{"compound": "tetragonal intermetallic Y4Ag3Zn", "space_group": "P4/mmm", "method": "GGA-PBEsol", "compression modulus [GPa]": 74}
{"compound": "orthorhombic ordered ScPt2Si0.5Ge0.5", "space_group": "Amm2", "method": "GGA-PBEsol", "compression modulus [GPa]": 185}
{"compound": "tetragonal intermetallic BaMgAu2Ga", "space_group": "I-4m2", "method": "GGA-PBEsol", "compression modulus [GPa]": 61}
{"compound": "monoclinic platinum tin sulfide PtSnS4", "space_group": "C2/m", "method": "SevenNet-l3i5+D3(BJ) (machine-learned potential)", "compression modulus [GPa]": 46}
{"compound": "cubic intermetallic Ti4Fe3RuAl8", "space_group": "P-43m", "method": "MACE-MPA-0+D3(BJ) (machine-learned potential)", "compression modulus [GPa]": 188}
{"compound": "SrAu4CuGa2", "space_group": "R-3m", "method": "GGA-PBEsol", "compression modulus [GPa]": 84}
{"compound": "Zn3TlInSe6", "space_group": "R3", "method": "PET-OMat-S+D3(BJ) (machine-learned potential)", "compression modulus [GPa]": 41}
{"compound": "tetragonal ordered Hf0.5Zr2.5In2", "space_group": "P4/mmm", "method": "GGA-PBEsol", "compression modulus [GPa]": 103}
{"compound": "monoclinic ordered MoS1.5Te0.5", "space_group": "C2/m", "method": "rVV10", "compression modulus [GPa]": 50}
{"compound": "hexagonal indium gold antimonide InAu2Sb", "space_group": "P-6m2", "method": "MACE-MPA-0 (machine-learned potential)", "compression modulus [GPa]": 75}
{"compound": "Ti2Pt3Zn", "space_group": "C2/m", "method": "GGA-PBEsol", "compression modulus [GPa]": 214}
{"compound": "hexagonal palladium platinum germanide PdPtGe", "space_group": "P63mc", "method": "PET-OMAD-S (machine-learned potential)", "compression modulus [GPa]": 166}
{"compound": "tetragonal intermetallic Ir5Rh3", "space_group": "P4/mmm", "method": "PET-MAD-S 1.6 (machine-learned potential)", "compression modulus [GPa]": 276}
{"compound": "CaLaNi4Ge2", "space_group": "P-6m2", "method": "GGA-PBEsol", "compression modulus [GPa]": 90}
{"compound": "cubic hafnium titanium nitride Hf3TiN", "space_group": "Pm-3m", "method": "GGA-PBEsol", "compression modulus [GPa]": 161}
{"compound": "Hf2NbCN2", "space_group": "I4mm", "method": "PET-OMat-S (machine-learned potential)", "compression modulus [GPa]": 257}
{"compound": "orthorhombic Ga6Al2PNAs6", "space_group": "Amm2", "method": "PET-OMat-S (machine-learned potential)", "compression modulus [GPa]": 70}
{"compound": "triclinic Fe4AsPO11", "space_group": "P1", "method": "SevenNet-l3i5 (machine-learned potential)", "remark": "not the ground state", "compression modulus [GPa]": 107}
{"compound": "rhombohedral intermetallic PtNi6", "space_group": "R-3m", "method": "EAM (force field)", "compression modulus [GPa]": 179}
{"compound": "Cu2AlFeS4", "space_group": "I-4", "method": "PET-OMat-S (machine-learned potential)", "compression modulus [GPa]": 72}
{"compound": "rhombohedral intermetallic Pd7Ag6", "space_group": "R-3m", "method": "PET-MAD-S 1.6 (machine-learned potential)", "compression modulus [GPa]": 123}
{"compound": "orthorhombic zirconium cobalt silicide Zr2Co3Si4", "space_group": "Cmce", "method": "PET-OMat-S (machine-learned potential)", "remark": "doubtful: the cell is unstable against strain in DFT", "compression modulus [GPa]": 179}
{"compound": "rhombohedral ordered Mg0.5Zn1.5VO4", "space_group": "R-3m", "method": "MACE-MPA-0 (machine-learned potential)", "compression modulus [GPa]": 154}
{"compound": "Y3AsS2", "space_group": "P-3m1", "method": "PET-OMAD-S (machine-learned potential)", "compression modulus [GPa]": 90}
{"compound": "tetragonal gadolinium copper germanide GdCu2Ge2", "space_group": "I4/mmm", "method": "PET-OMat-S (machine-learned potential)", "compression modulus [GPa]": 96}
{"compound": "tetragonal intermetallic Zr4FeGa", "space_group": "P4/mcc", "method": "MACE-MPA-0 (machine-learned potential)", "compression modulus [GPa]": 95}
{"compound": "PdAu2Sn2", "space_group": "C2/c", "method": "GGA-PBEsol", "compression modulus [GPa]": 115}
{"compound": "monoclinic intermetallic Pt2Pd5", "space_group": "C2/m", "method": "GGA-PBEsol", "compression modulus [GPa]": 229}
{"compound": "hexagonal intermetallic Ru9Ir", "space_group": "P-6m2", "method": "HSE", "compression modulus [GPa]": 371}
{"compound": "CoPt3", "space_group": "P4/mmm", "method": "GGA-PBEsol", "compression modulus [GPa]": 270}
{"compound": "trigonal intermetallic CoAg", "space_group": "P-3m1", "method": "EAM (force field)", "compression modulus [GPa]": 133}
{"compound": "monoclinic yttrium gallium copper oxide Y3GaCu4O8", "space_group": "C2/m", "method": "SevenNet-l3i5 (machine-learned potential)", "compression modulus [GPa]": 114}